Simulation summary

compound & space group & case & method & result \\
\hline
Hf2TiSiO8 & I-4m2 & - & PBEsol & mass density 6.848 g/cc; mean nearest-neighbour distance 1.780 angstrom; unit cell dimension a 6.652 angstrom; unit cell dimension c 6.147 angstrom; average Ti-site bond length (4 nearest neighbors) 1.786 angstrom \\
WMo2ReS8 & Pmm2 & ε_[100] = +3%, uniaxial & r²SCAN+D3(BJ) & d_max from Re to its first coordination shell 2.397 angstrom; average transverse strain -0.714 % \\
SrCd2Sb2 & P-3m1 & lattice parameters set to SrZn2Sb2 values & r2SCAN & mean nearest-neighbour distance 2.879 angstrom; average Cd-site bond length (4 nearest neighbors) 2.826 angstrom \\
Ta3V2Rh5B5 & Pmmn & - & PBE & formation energy per atom -0.51 eV/atom \\